α-cristobalite SiO2(101) with 4.9 single Si-OH groups per nm², reaction O-VO(OiPr)2* + H2O → O-VO(OH)(OiPr)* + iPrOH (co-reactant's ligand exchange; following O-H* + VO(OiPr)3 → O-VO(OiPr)2* + iPrOH; the grafted V is bonded to one O of the surface), surface supercell of 1.63 nm²
functional: transition-state theory on HSE06-D3(BJ)//r2SCAN+rVV10
remark: r2SCAN+rVV10 missed its lab check on barriers; the products lie above the transition state; the reference surface relaxed to a lower form
log10 k (s⁻¹) for barrier crossing from the adsorbed state, 300 °C: 5.0
log10 k (s⁻¹) for barrier crossing from the adsorbed state, 400 °C: 5.9

hydroxylated α-Al2O3(0001), with 15.3 bridging OH per nm², reaction O-AlMe(OiPr)* + H2O2 → O-Al(OMe)(OiPr)* + H2O (oxidant's insertion; following O-H* + AlMe2(OiPr) → O-AlMe(OiPr)* + CH4; the grafted Al is bonded to one O and one OH of the surface), 1.37 nm² cell
functional: transition-state theory on ωB97M-V//r2SCAN+rVV10
remark: not checked against measurements; its electronic state is in doubt
log10 k (s⁻¹) for barrier crossing from the adsorbed state, 400 °C: 3.6

anatase TiO2(001) ALD starting surface with 4.7 terminal hydroxyls (OH) per nm², reaction O-H* + AlCl3 → O-AlCl2* + HCl (first ligand exchange), surface supercell of 1.28 nm²
functional: transition-state theory on r2SCAN+rVV10
remark: this method missed its lab check on barriers
log10 k (s⁻¹) for barrier crossing from the adsorbed state, 100 °C: 2.9
log10 k (s⁻¹) for barrier crossing from the adsorbed state, 200 °C: 4.9
log10 k (s⁻¹) for barrier crossing from the adsorbed state, 300 °C: 6.2
log10 k (s⁻¹) for barrier crossing from the adsorbed state, 400 °C: 7.1

β-Si3N4(0001) with 6.0 Si-H and 6.0 NH per nm², etch step (*N)2(*NH)SiH + HF(g) + H2O(g) → (*N)2SiHF···*NH2 + H2O(g) (HF adding across the Si-N back bond (to *NH), with H2O as the proton's relay), 1.50 nm² cell
functional: transition-state theory on HSE06-D3(BJ)//r2SCAN+rVV10
remark: r2SCAN+rVV10 missed its lab check on barriers; a lower path may exist
log₁₀ of the surface reaction rate constant k (s⁻¹) from the adsorbed state at 25 °C: -8.6
log₁₀ of the surface reaction rate constant k (s⁻¹) from the adsorbed state at 250 °C: -0.2
log₁₀ of the surface reaction rate constant k (s⁻¹) from the adsorbed state at 600 °C: 4.2

hydrogen-terminated Si(001)-2×1 surface, reaction GeH3SiH3(g) + H* → SiH3* + GeH4(g) (exchange with a surface group; the molecule's Si atom gives one of its own H atoms to the leaving group, and takes the surface's) at a surface Si atom, simulation cell of area 2.36 nm²
functional: transition-state theory on HSE06-D3(BJ)//r2SCAN+rVV10 with a CCSD(T) cluster correction
remark: not checked against measurements; a lower path may exist
log10 k for the surface reaction of the adsorbed reactant (k in s⁻¹, 800 °C): 2.7
log10 k for the surface reaction of the adsorbed reactant (k in s⁻¹, 1000 °C): 4.3

otherwise H-covered Ge(001)-2×1, reaction Si2H5* + H* → SiH2* + SiH4(g) (elimination from an adsorbed fragment; the group's SiH3 leaves with the other site's H, and its Si atom bonds to that site) at the two atoms of one dimer (Ge-Si2H5 and Ge-H), 2.56 nm² cell
functional: transition-state theory on HSE06-D3(BJ)//r2SCAN+rVV10
remark: not checked against measurements; a lower path may exist; a spin crossing wasn't calculated
log10 k (k in s⁻¹) at 300 °C: -5.4
log10 k (k in s⁻¹) at 400 °C: -2.5
log10 k (k in s⁻¹) at 500 °C: -0.3

(110) MgF2, ligand transfer F* + AlCl(CH3)2 → CH3* + AlFCl(CH3), which hands CH3 to a top Mg atom (originally bonded to 5 F), cell area 1.58 nm²
functional: transition-state theory on HSE06-D3(BJ)//r2SCAN+rVV10
remark: r2SCAN+rVV10 missed its lab check on barriers; a higher saddle may lie on the way; a lower path may exist; the barrier may be largely the molecule's release from another site; the products lie above the transition state; the saddle may be that of another motion
log10 k (k in s⁻¹) at 150 °C, starting from the adsorbed state: -7.0
log10 k (k in s⁻¹) at 250 °C, starting from the adsorbed state: -3.3
log10 k (k in s⁻¹) at 350 °C, starting from the adsorbed state: -0.8

dimerized Si0.5Ge0.5(100) with OH at the Si end and H at the Ge end of each dimer, on alternating sides of the row, etch step (*GeH)(*Si)2Si(OH) + HF(g) + H2O(g) → (*Si)2SiF(OH) + *GeH2 + H2O(g) (HF breaking the Si-Ge dimer bond, with H2O as the proton's relay), reactant geometry at Si: r(Si–O) = 1.66, r(Si–Si) = 2.35 and 2.36, r(Si–Ge) = 2.47 Å, scissile bond 2.47 Å, A_cell = 1.22 nm²
functional: transition-state theory on r2SCAN+rVV10
remark: this method missed its lab check on barriers; one random arrangement of the alloy
log₁₀ of the surface reaction rate constant k (s⁻¹) from the adsorbed state at 25 °C: -2.8
log₁₀ of the surface reaction rate constant k (s⁻¹) from the adsorbed state at 250 °C: 3.0
log₁₀ of the surface reaction rate constant k (s⁻¹) from the adsorbed state at 600 °C: 5.9

hydroxylated rutile SnO2(110) (4.7 terminal OH nm⁻², 4.7 bridging OH nm⁻²), reaction O-Sn(iPr)(NMe2)2* + H2O → O-Sn(iPr)(NMe2)(OH)* + HNMe2 (co-reactant's ligand exchange; following O-H* + Sn(iPr)(NMe2)3 → O-Sn(iPr)(NMe2)2* + HNMe2; the grafted Sn is bonded to one O of the surface), surface supercell of 1.29 nm²
functional: transition-state theory on HSE06-D3(BJ)//r2SCAN+rVV10
remark: r2SCAN+rVV10 missed its lab check on barriers; a lower path may exist; sensitive to the slab's thickness
log10 k (s⁻¹) for barrier crossing from the adsorbed state, 300 °C: 8.4
log10 k (s⁻¹) for barrier crossing from the adsorbed state, 400 °C: 9.0

hydroxylated HfO2 (monoclinic) (-111), 2.3 terminal + 2.3 bridging OH/nm^2, reaction O-H* + WCl5 → O-WCl4* + HCl (first ligand exchange), surface supercell of 1.31 nm²
functional: transition-state theory on RPBE//r2SCAN+rVV10
remark: r2SCAN+rVV10 missed its lab check on barriers; a higher saddle may lie on the way; other bonds change too
log10 k (s⁻¹) for barrier crossing from the adsorbed state, 100 °C: -6.1
log10 k (s⁻¹) for barrier crossing from the adsorbed state, 200 °C: -2.0
log10 k (s⁻¹) for barrier crossing from the adsorbed state, 300 °C: 0.7
log10 k (s⁻¹) for barrier crossing from the adsorbed state, 400 °C: 2.6

bare InP film surface, (110) orientation, reaction ZnEt2 → ZnEt* + Et* (dissociative adsorption), surface supercell of 1.47 nm²
functional: transition-state theory on rev-vdW-DF2//r2SCAN+rVV10
remark: r2SCAN+rVV10 missed its lab check on barriers
log10 k (s⁻¹) for barrier crossing from the adsorbed state, 100 °C: 8.5
log10 k (s⁻¹) for barrier crossing from the adsorbed state, 200 °C: 9.3
log10 k (s⁻¹) for barrier crossing from the adsorbed state, 300 °C: 9.8
log10 k (s⁻¹) for barrier crossing from the adsorbed state, 400 °C: 10.1

otherwise clean AlSb(110), reaction CH3* + H* → CH4(g) (recombinative desorption) at two bonded surface atoms (Al-CH3 and Sb-H), 1.61 nm² cell
functional: transition-state theory on HSE06-D3(BJ)//r2SCAN+rVV10
remark: r2SCAN+rVV10 missed its lab check on barriers
log10 k (k in s⁻¹) at 400 °C: 3.1
log10 k (k in s⁻¹) at 550 °C: 4.9
log10 k (k in s⁻¹) at 700 °C: 6.1

otherwise H-passivated Ge(001)-2×1 surface, reaction F* + H* → HF(g) (recombinative desorption) at facing atoms of two dimer rows (Ge-F and Sn-H), surface supercell of 2.56 nm²
functional: transition-state theory on HSE06-D3(BJ)//r2SCAN+rVV10
remark: r2SCAN+rVV10 missed its lab check on barriers; a state with two lone dangling bonds may have a lower, spin-polarized form
log10 k (k in s⁻¹) at 300 °C: -3.2
log10 k (k in s⁻¹) at 400 °C: -0.8
log10 k (k in s⁻¹) at 500 °C: 1.0

otherwise clean InAs(110) surface, reaction Ga(C2H5)2* → GaC2H5* + H* + C2H4(g) (β-hydride elimination; the group's β H atom goes to a surface In atom that is bonded to its site) at two bonded surface atoms (In-H and As-Ga(C2H5)2), surface supercell of 1.57 nm²
functional: transition-state theory on HSE06-D3(BJ)//r2SCAN+rVV10
remark: not checked against measurements
log10 k (k in s⁻¹) at 400 °C: -0.8
log10 k (k in s⁻¹) at 550 °C: 1.7
log10 k (k in s⁻¹) at 700 °C: 3.4

uncovered Al(111) surface, reaction WF5* → WF4* + F* (further dissociation; following WF6 → WF5* + F*; the grafted W is bonded to four Al of the surface), surface supercell of 1.10 nm²
functional: transition-state theory on r2SCAN+rVV10
remark: not checked against measurements; the starting surface has a lower form
log10(k/s⁻¹) from the start of the reaction path at 100 °C: 11.9